crystal  system  theory  shortest Nb-Cl distance [Å]
gaseous Nb(tBu)Cl4⁺  doublet, in loosely held pieces, cation of: (tert-butyl)tetrachloroniobium  ωB97X-D3(BJ)  2.238